{"formula": "Zr7GdO15F", "sg": "#1", "xc": "r2SCAN", "shear modulus [GPa]": 95, "Young's modulus [GPa]": 243}